Calculated properties

When an O atom (neighbours Zn at 1.98 Å (which has 5 O), In at 2.14 Å (6 O), In at 2.22 Å (4 O), In at 2.35 Å (6 O); 3.53 Å from the defect) at an O vacancy (charge 0; the missing O was bonded to 1 In, 1 Ga and 1 Zn; nearest metals In at 1.8 Å, Ga at 2.0 Å, Zn at 2.2 Å, In at 3.3 Å and In at 3.5 Å) in non-crystalline In–Ga–Zn oxide with [In]:[Ga]:[Zn] = 2:3:1 (1 eV broadening, energies calibrated against the measured ZnO peak) is calculated with r2SCAN with a full core hole (remark: such values missed their lab check; a learned potential made the glass; includes a lasting rearrangement of the glass), the onset of the O K-edge absorption (where the cross-section reaches 0.25 Mb) is 531.58 eV, the centroid of the O K-edge absorption (over 528 to 548 eV) is 538.28 eV, the peak energy of the O K-edge absorption (1st of 2 peaks) is 534.2 eV and the peak energy of the O K-edge absorption (2nd of 2 peaks) is 538.7 eV. When aniline adsorbed on Si(111), with one F on each top Si atom (coverage 0.87 × 10¹⁴ cm⁻², molecular state) is calculated with r2SCAN+rVV10 (remark: not checked against measurements; the gap nearly closes, so it's sensitive to the cell and method; an idealized termination), the adsorption energy (negative if bound) is -0.39 eV. We ran optB88-vdW on rev-vdW-DF2 geometries on an ordered monolayer of the carboxylic acid C9H18O2 (R-COOH → RCOO* + H*, R = octyl, H* on a surface anion) on bare MgO(100) (3.25 molecules per nm², 2 per cell) (remark: not checked against measurements) and found that its reaction energy per molecule (from the uncoated surface and the gas, negative if favourable) is -2.31 eV. We ran r2SCAN+rVV10 on BaTiO3 (perovskite, 8 f.u. cell, 6 Pb in place of Ba) (one special quasirandom structure relaxed to zero stress, space group P4mm, pseudocubic a ≤ b ≤ c) (remark: not checked against measurements) and found that its lattice constant a is 3.907 Å, its lattice constant b is 3.907 Å, its lattice constant c is 4.147 Å, its volume per formula unit is 63.28 Å³ and its mean bond angle at the anions that join octahedra is 168.7 degrees. When gas-phase ligand exchange between TaH(CH3)3Cl and SiH4 to form TaH2(CH3)3 and SiH3Cl is calculated with transition-state theory with Eckart tunneling on ωB97M-V//ωB97X-D3(BJ) (remark: not checked against measurements), the log10 of the reaction probability per collision (100 °C, high-pressure limit) is -16.8, the log10 of the reaction probability per collision (200 °C, high-pressure limit) is -14.2, the log10 of the reaction probability per collision (300 °C, high-pressure limit) is -12.5 and the log10 of the reaction probability per collision (400 °C, high-pressure limit) is -11.3. When a Zn atom (bonded to 4 O; 3.48 Å from the defect) (the lower in shift of 2 such) at an O vacancy with one H 2.8 Å away (charge -1; as H on metal; the missing O was bonded to 1 Ga and 2 Zn; the metals nearest to the vacant site are Zn at 1.5 Å, Ga at 1.6 Å, Zn at 1.9 Å, Zn at 3.2 Å and Zn at 3.5 Å) in gallium zinc oxide (amorphous, 1 Ga per 5 Zn) is calculated with r²SCAN (remark: not checked against measurements; a learned potential made the glass; metals trap two of the electrons, and in HSE06 such forms are almost never as stable as charge +1; without the cell's charged background, about 0.2 eV higher per unit of positive charge; with the core hole its sign may differ), the initial-state Zn 1s binding-energy shift (relative to its element's mean in the defect-free film) is -0.38 eV and the initial-state Zn 1s binding-energy shift (relative to the same atom without the defect) is -0.11 eV. We ran r2SCAN molecular dynamics on a recoiling N atom in Si2N2O (sinoite structure, axes c < b < a, bonded to 3 Si, 200-atom cell at 0 K, kicked along [0.71 -0.33 1], 32° from pointing at a bonded neighbour, on a line that passes 0.9 Å from the Si atom 1.4 Å ahead, one trajectory after a recoil of 29.7 eV) and found that its number of vacant N sites left is 1, its number of vacant O sites left is 0.00, its number of vacant Si sites left is 0.00, its number of atoms left out of place (interstitial, shifted or on another element's site) is 2, its number of atoms that took a like atom's site is 0.00 and its final distance of the struck atom from its site is 5.6 Å. When the (Sc_Zr–N_O) defect complex in baddeleyite (ZrO2) (charge -1, spin 1/2, on the O site with 4 Zr at a mean 2.21 Å, about C1 symmetry, nucleus: Sc with 6 O at 2.03 to 2.26 Å and 1 N at 2.56 Å, part of the defect, 2.56 Å from the atom with the most spin) is calculated with HSE06 (remark: not checked against measurements; this charge is never the stable one), the quadrupole coupling eQVzz/h of ⁴⁵Sc is -13.1 MHz and the field-gradient asymmetry η is 0.32. When an extra Co atom in amorphous As2Se3 (charge +2, Fermi level at mid-gap, mean over cells' lowest sites) is calculated with r²SCAN (remark: not checked against measurements; a learned potential made the glass; the guest binds to a flaw of the glass in some cells), the solution energy (against bulk Co) is 0.76 eV and the solution energy (against a free Co atom) is -3.86 eV. When the (Ge_Al–C_N) defect complex in wurtzite AlN (charge -1, spin 1/2, about Cs symmetry, nucleus: Al with 4 N at 1.86 to 1.92 Å, 3.15 Å from the atom with the most spin) is calculated with r2SCAN on HSE06 geometries (remark: this charge is never the stable one), the quadrupole coupling eQVzz/h of ²⁷Al is 4.63 MHz and the net spin on the atom (in its Voronoi cell) is 0.012 electrons. When the (Ta_Hf–Al_Hf) defect complex in monoclinic HfO2 (space group P21/c, monoclinic) (charge -1, spin 1/2, about C1 symmetry, nucleus: Ta with 7 O at 2.02 to 2.23 Å, part of the defect and with the most spin) is calculated with HSE06 (remark: transition-metal guests' couplings missed their lab check; the orbital term is left out, and may be large; the isotropic part lacks core polarization; in a test radical the isotropic part was over 25% off the all-electron value), the axial ¹⁸¹Ta hyperfine coupling b (A∥ = a + 2b) is 77.5 MHz. We ran binary-encounter-Bethe (BEB) theory on G0W0 levels//ωB97X-D3(BJ) on gaseous WOF2 (name: difluorooxotungsten) (remark: not checked against measurements) and found that its total electron-impact ionization cross section at 70 eV is 8.17 Å², its total electron-impact ionization cross section at 100 eV is 8.42 Å², its total electron-impact ionization cross section at 200 eV is 7.34 Å², its total electron-impact ionization cross section at 500 eV is 4.68 Å² and its total electron-impact ionization cross section at 1000 eV is 2.94 Å². We ran r²SCAN on an O atom (bonded to 2 In and 1 Ga at 1.78 to 2.22 Å) in indium gallium oxide (amorphous, 1 In per 2 Ga) (non-defective cell, melt-quench realization 8) (remark: such values missed their lab check; a learned potential made the glass) and found that its quadrupole coupling C_Q of ¹⁷O is 5.71 MHz and its field-gradient asymmetry η is 0.29. When an O atom (neighbours Ga at 1.90 Å (which has 4 O), Ga at 1.95 Å (4 O), Zn at 2.11 Å (4 O), In at 2.27 Å (6 O)) in underdense amorphous InGaZnO4 of density 5.24 g/cm³ (defect-free quenched configuration #6, spectral broadening 1 eV, measured ZnO peak used as the energy calibration standard) is calculated with r2SCAN with half a core hole (remark: not checked against measurements; a learned potential made the glass), the peak cross-section of the O K-edge absorption (the only peak) is 1.83 Mb. We ran GGA-PBEsol on Zn and Zr co-doped wurtzite GaN (8.33% and 8.33% of cation sites, respectively) (biaxially strained (+2%) (0001) film, single Ga40Zn4Zr4N48 SQS, coherent polarization reversal through the layered hexagonal phase) (remark: the same calculation in r2SCAN+rVV10 missed its lab check; real films switch at far lower fields) and found that its intrinsic coercive field from the path's steepest slope (forward) is 28.2 MV/cm and its intrinsic coercive field from the path's steepest slope (backward) is 28.4 MV/cm. We ran B3LYP-D4/C-PCM on the first intermediate in the aqueous cleavage of the Ge-N bond of GeF3-NHGe(OH)3 (a cluster model of the oxidised surface of a nitride of Ge) by acid hydrolysis with H3O⁺ (3 further explicit waters, etchant at 1 mol/L, associative path; at this point: adduct) and found that its Ge-N distance (bond to the leaving group) is 1.813 Å, its Ge-O distance (new bond) is 1.964 Å and its angle between the new bond and the bond to the leaving group is 97 degrees. We ran DD-r2SCAN on the (V_O–V_O) defect complex in quartz (SiO2) (space group P3221, trigonal) (total magnetization (μB): 1 for q = +1, 0 for q = 0, metastable minimum for q = 0) (remark: one charge is never the lowest (negative U); such values missed their lab check) and found that its emission width at 0 K (electron capture at charge +1) is 0.66 eV and its emission width at 0 K (hole capture at charge 0) is 0.68 eV. We ran r²SCAN on Zn diffusion along the (20-21)[1-210] symmetric tilt grain boundary in hcp Ru (remark: this method missed its lab check) and found that its migration barrier of the pair of substitutional Zn and a vacancy on Ru sites (along [1-210]) is 1.29 eV and its migration barrier of the pair of substitutional Zn and a vacancy on Ru sites (along [10-1-4]) is 2.70 eV. We ran rev-vdW-DF2//r2SCAN+rVV10 on the reaction Cl(g) → Cl(surface) on initially bare Si0.5Ge0.5(100), with buckled dimers (p(2×2)), after adsorbing 4.9 Cl per nm² (1.23 nm² cell) (remark: r2SCAN+rVV10 missed its lab check on metals; one random arrangement of the alloy) and found that its mean reaction energy (from zero up to this coverage) is -3.70 eV. We ran r²SCAN on the (H_i–Be_Al) defect complex in zinc-blende AlAs (charge 0, C3v symmetry, local vibrational mode: the 3rd highest of 5, a bend or wag of H across its bonds to As and Be, 2-fold degenerate) (remark: may lie within the host's longitudinal optical band) and found that its harmonic wavenumber is 424 cm-1 and its harmonic wavenumber (64-site cell, one k-point) is 416 cm-1. We ran GGA-PBEsol on the band of the bend of SH bonded to Ge (the higher in wavenumber of 2 such; one mode per cell) at the reacting site before the step S-H* + HfCl4 → S-HfCl3* + HCl on dimerized Ge(100)-(2×1) slab with one Ge–SH and one Ge–H bond per dimer (all Ge–SH on the same side of the row) (computational cell 1.3 nm² in area) and found that its harmonic wavenumber is 739 cm-1. We ran LAK on r2SCAN geometries on Zn2SnO4 (P4122) with 6.25% of the Zn sites occupied by Ta (1.5×10²¹ cm⁻³) (r2SCAN cell dimensions of the dopant-free crystal, periodic neutral dopants on 6-coordinate sites with O ligands, local point group 1, spin-orbit effects excluded) (remark: not checked against measurements; its carriers are neither clearly free nor bound) and found that its calculated mean energy of the second-lowest minority-spin impurity band in the gap (above the valence band edge) is 1.97 eV, its calculated bottom of the second-lowest minority-spin impurity band in the gap (above the valence band edge) is 1.60 eV, its calculated top of the second-lowest minority-spin impurity band in the gap (above the valence band edge) is 2.07 eV, its filling of the second-lowest minority-spin impurity band in the gap is 100 %, its share on Ta of the second-lowest minority-spin impurity band in the gap is 6 % and its share on Ta's neighbors of the second-lowest minority-spin impurity band in the gap is 30 %. We ran r2SCAN+rVV10 on a free-standing fluorite-type CeO2 (Fm-3m) nanosheet with (111) faces and 5 cation layers (in-plane lattice: relaxed, reference area: as cut, surfaces: bare) (remark: the same calculation in HSE06 missed its lab check; the k-mesh can miss a band edge) and found that its ionisation energy (from the bulk band edge, mean of both faces) is 6.74 eV. When Pt_Ta in TaB2 (space group P6/mmm, hexagonal) is calculated with optB86b-vdW on r2SCAN geometries (remark: not checked against measurements), the solution energy (against bulk Pt and bulk Ta) is 3.24 eV.